First-principles data

adsorbed CH3CH(CH3)NH → adsorbed CH3CH(CH3)N + adsorbed H on θ-CuAl2(101) with Al/Cu termination was studied in RPBE//rev-vdW-DF2 (remark: not checked against measurements), where its reaction energy relative to isolated adsorbed species, without coadsorbate interactions equals 0.12 eV. The etch step *TaO + *F → TaOF(g) (the Ta is an adatom, and takes F from the terrace) on Ta(110) whose terrace holds 3.3 F atoms per nm² (surface unit cell of 1.23 nm²) was studied in r2SCAN+rVV10 (remark: not checked against measurements), where its net reaction energy after product desorption equals 5.55 eV, its E_rxn to the adsorbed product state equals -0.23 eV, its E_des of the gaseous product equals 5.78 eV, its energy change to the adsorbed product in its lowest-energy binding mode found equals -0.54 eV and its negative of the adsorption energy of the gaseous product in its most stable adsorbed form found equals 6.09 eV.